First-principles data

* Cs3Ac3PuS8 in R-3m, no. 166: r2SCAN+rVV10 nearest-neighbour bond length d(Pu–S) 2.73 Å, nearest-neighbour bond length d(Ac–S) 2.97 Å, nearest-neighbour bond length d(Cs–S) 3.53 Å
* LaAuSe in P4/nmm, no. 129: r2SCAN+rVV10 nearest-neighbour Au–Au distance 2.98 Å, nearest-neighbour bond length d(La–Se) 3.06 Å
* SrAgGa2Al in I-4m2, no. 119: r²SCAN nearest-neighbour Ga–Ga distance 2.54 Å, nearest-neighbour bond length d(Ag–Ga) 2.65 Å, nearest-neighbour bond length d(Ga–Al) 2.65 Å, nearest-neighbour bond length d(Sr–Ga) 3.33 Å
* Ge3O4 in P42/mbc: r²SCAN nearest-neighbour bond length d(Ge–O) 1.90 Å
* Y2PI2 in P-3m1: r2SCAN+rVV10 nearest-neighbour bond length d(Y–P) 2.79 Å, nearest-neighbour bond length d(Y–I) 3.12 Å
* Rb3Ge2TaO8 in P-3m1, no. 164: r²SCAN nearest-neighbour bond length d(Ge–O) 1.69 Å, nearest-neighbour bond length d(Ta–O) 1.97 Å, nearest-neighbour bond length d(Rb–O) 2.66 Å
* Fe2As3Te in Pm: r²SCAN nearest-neighbour bond length d(Fe–As) 2.32 Å, nearest-neighbour bond length d(Fe–Te) 2.48 Å
* Cu3TiF8 in C222: r2SCAN+U nearest-neighbour bond length d(Ti–F) 1.87 Å, nearest-neighbour bond length d(Cu–F) 1.94 Å
* C9H9FN2O in P-1, no. 2: r2SCAN+rVV10 nearest-neighbour bond length d(H–N) 1.03 Å, nearest-neighbour bond length d(C–H) 1.08 Å, nearest-neighbour bond length d(C–O) 1.23 Å, nearest-neighbour bond length d(C–N) 1.29 Å, nearest-neighbour bond length d(C–F) 1.36 Å, nearest-neighbour C–C distance 1.37 Å
* CePuRh2P2 in P-3m1, no. 164: r²SCAN nearest-neighbour bond length d(Rh–P) 2.38 Å, nearest-neighbour bond length d(Pu–P) 2.96 Å, nearest-neighbour bond length d(Ce–Rh) 2.99 Å
* La4AsP2S in Imma: r2SCAN+rVV10 nearest-neighbour bond length d(La–P) 2.99 Å, nearest-neighbour bond length d(La–S) 3.03 Å, nearest-neighbour bond length d(La–As) 3.04 Å
* Ba2LaMg9 in R-3m, no. 166: r²SCAN nearest-neighbour Mg–Mg distance 3.04 Å, nearest-neighbour bond length d(La–Mg) 3.66 Å, nearest-neighbour bond length d(Ba–Mg) 3.74 Å
* Nb6V3Ni3C2 in Imm2, no. 44: r²SCAN nearest-neighbour bond length d(Nb–C) 2.15 Å, nearest-neighbour bond length d(V–Ni) 2.38 Å, nearest-neighbour V–V distance 2.53 Å
* Ba2Mg5In3 in Ibam: r²SCAN nearest-neighbour bond length d(Mg–In) 2.89 Å, nearest-neighbour bond length d(Ba–Mg) 3.62 Å
* V8Al4C3N in P-3m1: r²SCAN nearest-neighbour bond length d(V–N) 2.00 Å, nearest-neighbour bond length d(V–C) 2.01 Å, nearest-neighbour bond length d(V–Al) 2.72 Å
* CePdSn in Pnma, no. 62: r²SCAN nearest-neighbour bond length d(Pd–Sn) 2.73 Å, nearest-neighbour bond length d(Ce–Pd) 3.13 Å
* ScFeSi in I4/mmm, no. 139: r²SCAN nearest-neighbour bond length d(Fe–Si) 2.45 Å, nearest-neighbour bond length d(Sc–Si) 2.74 Å
* K2AgMnCl6 in C2/m, no. 12: r2SCAN+U+rVV10 nearest-neighbour bond length d(Mn–Cl) 2.43 Å, nearest-neighbour bond length d(Ag–Cl) 2.55 Å, nearest-neighbour bond length d(K–Cl) 3.13 Å
* C2H5KN3O4PS in P-1, no. 2: r2SCAN+rVV10 nearest-neighbour bond length d(O–H) 0.98 Å, nearest-neighbour bond length d(N–H) 1.03 Å, nearest-neighbour bond length d(C–O) 1.24 Å, nearest-neighbour bond length d(P–O) 1.51 Å, nearest-neighbour bond length d(P–S) 1.95 Å, nearest-neighbour bond length d(K–O) 2.67 Å
* Mg8RuIn2 in Immm, no. 71: r²SCAN nearest-neighbour bond length d(Mg–Ru) 2.64 Å, nearest-neighbour Mg–Mg distance 2.91 Å, nearest-neighbour bond length d(Mg–In) 2.97 Å
* MnAlF5 in C2/c: r2SCAN+U nearest-neighbour bond length d(Al–F) 1.77 Å, nearest-neighbour bond length d(Mn–F) 2.03 Å
* Ni9ZnSb2 in P4/mmm, no. 123: r²SCAN nearest-neighbour Ni–Ni distance 2.49 Å, nearest-neighbour bond length d(Ni–Zn) 2.49 Å, nearest-neighbour bond length d(Ni–Sb) 2.58 Å
* Sr4Pd2Zn in Cm, no. 8: r²SCAN nearest-neighbour bond length d(Pd–Zn) 2.63 Å, nearest-neighbour Pd–Pd distance 2.89 Å, nearest-neighbour bond length d(Sr–Pd) 3.07 Å, nearest-neighbour bond length d(Sr–Zn) 3.15 Å
* AcMnGeO5 in C2/c, no. 15: r2SCAN+U nearest-neighbour bond length d(Ge–O) 1.76 Å, nearest-neighbour bond length d(Mn–O) 1.85 Å, nearest-neighbour bond length d(Ac–O) 2.51 Å
* Gd2Co7-type La2Ni7: r²SCAN nearest-neighbour Ni–Ni distance 2.44 Å, nearest-neighbour bond length d(La–Ni) 2.86 Å
* La2CoN2 in I4/mmm, no. 139: r²SCAN nearest-neighbour bond length d(Co–N) 1.82 Å, nearest-neighbour bond length d(La–N) 2.45 Å
* TiTaCu in P4/nmm: r²SCAN nearest-neighbour Cu–Cu distance 2.60 Å, nearest-neighbour bond length d(Ti–Cu) 2.66 Å, nearest-neighbour Ta–Ta distance 2.81 Å
* CdSb2 in P-3m1: r2SCAN+rVV10 nearest-neighbour Sb–Sb distance 2.99 Å, nearest-neighbour bond length d(Cd–Sb) 3.05 Å
* NaInGa2I4 in P2/m, no. 10: r2SCAN+rVV10 nearest-neighbour bond length d(Ga–I) 3.22 Å, nearest-neighbour bond length d(Na–I) 3.26 Å, nearest-neighbour bond length d(In–I) 3.37 Å
* Y2Zn3Al in Cm, no. 8: r²SCAN nearest-neighbour Zn–Zn distance 2.56 Å, nearest-neighbour bond length d(Zn–Al) 2.57 Å, nearest-neighbour bond length d(Y–Zn) 3.03 Å
* Cs2Rb3NaCl6 in C2/m, no. 12: r2SCAN+rVV10 nearest-neighbour bond length d(Na–Cl) 2.96 Å, nearest-neighbour bond length d(Rb–Cl) 3.18 Å, nearest-neighbour bond length d(Cs–Cl) 3.37 Å
* Cs3Na2I3Cl2 in I4/mmm, no. 139: r2SCAN+rVV10 nearest-neighbour bond length d(Na–Cl) 2.75 Å, nearest-neighbour bond length d(Na–I) 3.01 Å, nearest-neighbour bond length d(Cs–I) 3.70 Å